Compound  Space group  Method  Result
Cs2PdTe2  Immm  DFT-PBEsol  volume 37.2 Å³ per atom
RuIr  P-6m2  DFT (LDA)  ΔEf -0.03 eV per atom